Computed values

Within r2SCAN+rVV10, Pm-3m ScAl3(111) on R-3m Bi(0001) is found to have an interface separation energy of 0.809 J m⁻², a shortest film–substrate distance of 2.92 Å and a work function difference (ScAl<sub>3</sub> minus Bi) of 0.213 eV.
Within r2SCAN meta-GGA, the HfGe<sub>2</sub>–GaAs(100) interface is found to have an areal energy density of the interface of 0.0797 J m⁻².